clean, distorted cubic TaN(100) surface, C atom (bonded to H, 2 C and Co; one of 4 alike) of intact adsorbed CoCp2, areal coverage of 0.65 per square nanometer by r2SCAN on r2SCAN+rVV10 geometries (remark: the thin slab distorts; the surface is metastable, as it has a lower form; partly dissociated, with a bond stretched by over 18%) → Bader charge of C (ground state) -0.14 e, Bader charge of C (with the core hole, counting its charge) -1.23 e, adsorbate's gain of Bader electrons with the core hole (which overstates the charge transfer) 0.76, range of the initial-state C 1s shifts over the like atoms (highest less lowest) 0.30 eV
bare TiN(100), C atom (bonded to H, 2 C and Mg; one of 6 alike) of intact adsorbed MgCp2, coverage 0.86 per nm² by r2SCAN on r2SCAN+rVV10 geometries (remark: partly dissociated, with a bond stretched by over 18%) → Bader charge of C (ground state) -0.17 e, range of the initial-state C 1s shifts over the like atoms (highest less lowest) 0.14 eV
fluorinated anatase TiO2(101) surface holding 5.2 bridging and 5.2 terminal F per nm², C atom (bonded to 3 H and C; C-C 1.49 Å) of intact adsorbed acetylacetone (enol), areal coverage of 0.86 per square nanometer by r2SCAN on r2SCAN+rVV10 geometries (remark: a bond of the surface opens) → Bader charge of C (ground state) 0.00 e, Bader charge of C (with the core hole, counting its charge) -1.12 e, adsorbate's gain of Bader electrons with the core hole (which overstates the charge transfer) 0.14
F-terminated amorphous SiO2 (4.1 F nm⁻²), C atom (bonded to 2 H and 2 C; C-C 1.52 to 1.53 Å) of intact adsorbed BuPO3H2, areal coverage of 0.69 per square nanometer by r2SCAN on r2SCAN+rVV10 geometries (remark: one small patch, and a learned potential made the glass; the surface is metastable, as it has a lower form) → Bader charge of C (ground state) 0.07 e, Bader charge of C (with the core hole, counting its charge) -1.04 e, adsorbate's gain of Bader electrons with the core hole (which overstates the charge transfer) 0.06
bare Cu(100), C atom (in CO; bonded to O, and to 4 Cu of the surface) of reacted W(CO)6 (split into C5O5W (on Cu) and CO (on Cu)), coverage 0.99 per nm² by r2SCAN on r2SCAN+rVV10 geometries (remark: other products may be lower) → Bader charge of C (ground state) 0.58 e, Bader charge of C (with the core hole, counting its charge) -0.12 e, adsorbate's gain of Bader electrons with the core hole (which overstates the charge transfer) 1.19
clean AlN(10-10) slab, C atom (in C2H5; bonded to 2 H and C, and to Al of the surface) of reacted GaEt3 (split into C4H10Ga (on Al and N) and C2H5 (on Al)), areal coverage of 1.08 per square nanometer by r2SCAN on r2SCAN+rVV10 geometries (remark: other products may be lower) → Bader charge of C (ground state) -0.55 e, Bader charge of C (with the core hole, counting its charge) -1.28 e, adsorbate's gain of Bader electrons with the core hole (which overstates the charge transfer) 0.18
bare MgO(100), C atom (bonded to 2 H, C and Al; one of 3 alike) of intact adsorbed AlEt3, coverage 0.71 per nm² by r2SCAN on r2SCAN+rVV10 geometries → Bader charge of C (ground state) -0.65 e, Bader charge of C (with the core hole, counting its charge) -1.29 e, adsorbate's gain of Bader electrons with the core hole (which overstates the charge transfer) 0.11, range of the initial-state C 1s shifts over the like atoms (highest less lowest) 0.06 eV
aminated (001) surface of monoclinic HfO2 with 3.8 bridging NH2 and 3.8 bridging OH groups per nm², C atom (bonded to 2 O, and to O of the surface) of intact adsorbed CO2, areal coverage of 0.95 per square nanometer by r2SCAN on r2SCAN+rVV10 geometries (remark: the surface is metastable, as it has a lower form; at best metastable, as a reacted form is lower; less sure, as electrons probably drifted into a level that the hole pulls down) → Bader charge of C (with the core hole, counting its charge) 0.95 e, adsorbate's gain of Bader electrons with the core hole (which overstates the charge transfer) 0.67